{"compound": "SiTaZr", "space_group": "I4/mmm", "method": "TM", "density of states N(E) averaged over approximately EF ± 0.4 eV [states/eV per atom]": 0.506}
{"compound": "Sc3BiSbTe", "space_group": "C2/c", "method": "PBEsol", "remark": "doubtful: it relaxed to a cell whose proportions differ from the given one's by over 8%", "density of states N(E) averaged over approximately EF ± 0.4 eV [states/eV per atom]": 0.453, "maximum zone-centre vibrational frequency of the computational cell [1/cm]": 220.8, "mixing energy relative to Sc₃Sb₂Te and Sc₃Bi₂Te in the Immm structure [meV per atom]": 0.102}
{"compound": "ordered YZrIr₂Al₀.₅Ga₀.₅", "space_group": "C222", "method": "PBEsol", "density of states N(E) averaged over approximately EF ± 0.4 eV [states/eV per atom]": 0.687, "maximum zone-centre vibrational frequency of the computational cell [1/cm]": 359.3}
{"compound": "CaAg3Ga2", "space_group": "Cmmm", "method": "PBEsol", "density of states N(E) averaged over approximately EF ± 0.4 eV [states/eV per atom]": 0.358}
{"compound": "ordered CdNSe₁.₅S₁.₅", "space_group": "P1", "method": "r2SCAN+D3(BJ)", "density of states N(E) averaged over approximately EF ± 0.4 eV [states/eV per atom]": 0.179, "maximum zone-centre vibrational frequency of the computational cell [1/cm]": 793.8, "mixing energy relative to CdNSe₃ and CdNS₃ in the R-3 structure [meV per atom]": -3.177}
{"compound": "As₃CuPb₂", "space_group": "Cc", "system": "(010) biaxial strain, ε = +1.5%", "method": "LDA", "density of states N(E) averaged over approximately EF ± 0.4 eV [states/eV per atom]": 0.274, "ΔE vs. the undeformed cell [meV per atom]": 3.637, "mean in-plane stress σ∥ (positive = tensile) [GPa]": 1.331}
{"compound": "Cu₂MnS₄Sb", "space_group": "I-42m", "method": "LDA", "density of states N(E) averaged over approximately EF ± 0.4 eV [states/eV per atom]": 0.341, "spin polarization near EF [%]": 44.32, "max. atomic spin moment ms [μ_B]": 3.781}
{"compound": "ordered Ca₂Ta₀.₅Nb₀.₅As₃", "space_group": "C2", "method": "PBEsol", "density of states N(E) averaged over approximately EF ± 0.4 eV [states/eV per atom]": 0.210}